Calculated properties

Y₅Si₂ [P1] by r²SCAN → volume 27 Å³/atom
FeRhAl₂(112) slab [I4/mmm] by r²SCAN → work function 4.7 eV
LaRhB [P4/nmm] by r²SCAN → density 6.92 g/cm³, energy above competing phases 162 meV/atom, cohesive energy 5.78 eV/atom, states at Fermi level 0.54 per eV per atom
WOs₃ [P6₃/mmc] by r²SCAN → volume 14 Å³/atom
Hf3BN5 [R-3c] by r²SCAN → volume 12 Å³/atom
Hg₃Sb₂Se₃ [R3m] by r2SCAN+D4 → energy of formation -0.1 eV/atom
BiUO4 [R-3m] by HSE (remark: with spin-orbit coupling) → energy above competing phases 49 meV/atom
Be₅B₁₂(011̄2) slab [R3m] by r²SCAN → surface energy 1.7 J/m2
Ag₃SbS₄ [I4̄2m] by r2SCAN+rVV10 → calculated least direct gap 0.45 eV
Li₂NiAlCrO₅ [R3m] by r2SCAN+U → bulk modulus 145 GPa
Fe₂O₃ [R3̄] by r2SCAN+U → net moment 1.0 μB/atom; vs measured: Fe2O3 (γ, Fd-3m): saturation moment per atom = 0.48 μB (per Fe8/3O4 formula unit)
ZrIrSb [F4̄3m] by r²SCAN → energy of formation -1.1 eV/atom
CoPdGe [Cmcm], double counting: fixed, bands: r2scan, kelvin: 600 by r2SCAN+DMFT at 600 K with a fixed double counting → magnetic ions' share of the states at the poorer edge of the gap by DMFT, taken as 0 if there is no gap or a wide band sets it 0.00 %
Co₂B₂O₃Se₃ [P3] by r2SCAN+rVV10 → volume 15 Å³/atom
Cs₂U₂O₇ [C2/m] by r2SCAN+U → net moment 0.0 μB/atom
Zn₃SnO₅ [Pmn2₁] by r2SCAN+rVV10 → volume 12 Å³/atom
RhSCl [P6₃mc] by r²SCAN → density 4.61 g/cm³, energy above competing phases 5 meV/atom, cohesive energy 4.00 eV/atom
Bi₂ZnTiO₆ [R3] by r²SCAN → density 8.15 g/cm³, energy above competing phases 31 meV/atom, cohesive energy 4.74 eV/atom
MgCd₂TeSe₂(100) slab [I4̄m2] by r2SCAN+rVV10 → surface energy 0.5 J/m2
ScCo₂Pt [Pmmn] by r²SCAN → energy of formation -0.4 eV/atom
CsAu(112̄0) slab [P6₃/mmc] by r²SCAN → surface energy 0.1 J/m2
cobalt ludwigite (Co₃O₂(BO₃)) by r2SCAN+U → bulk modulus 188 GPa
Zn₄TiO₅ [Pmn2₁] by r2SCAN+U → density 5.44 g/cm³, energy above competing phases 94 meV/atom
CuSbSe₂ [P3m1] by r2SCAN+rVV10 → density 6.15 g/cm³, cohesive energy 3.28 eV/atom